Simulation summary

H-loss channel forming SbH(SH)⁻ in DEA to gaseous SbH₂(SH)
functional: r2SCAN-D4//ωB97X-D3(BJ)
remark: not checked against measurements
thermodynamic threshold energy at 0 K: 1.16 eV

zinc-blende gallium arsenide, interstitial Al, minimum-energy geometry along the jump path
functional: DFT-HSE06
remark: the same calculation in r2SCAN missed its lab check
one third of the trace of the isotropic elastic dipole tensor, Tr(P)/3, in the +3 charge state with the Fermi energy at the valence-band edge (positive if the defect expands the lattice): 11.6 eV

clean amorphous InGaZnO₄ surface, Cl atom (in Cl3Si; bonded to Si; one of 2 alike) of reacted SiCl4 (split into Cl3Si (on O and Zn) and Cl (on Ga)), coverage 0.86 × 10¹⁴ cm⁻²
functional: PBEsol ΔSCF on r2SCAN+rVV10 geometries
remark: not checked against measurements; one small patch, and a learned potential made the glass; other products may be lower
ΔE_B(Cl 2p3/2) relative to Si-bonded Cl in SiCl₄ gas: -0.92 eV

the product complex of the gas-phase ligand exchange Pt(acac)2 + AlCl3 → Pt(acac)Cl + Al(acac)Cl2, singlet; acac: acetylacetonate
functional: PBE0-D3(BJ)//ωB97X-D3(BJ)
remark: not checked against measurements
enthalpy change from the free reactants at 298 K: -177.6 kJ/mol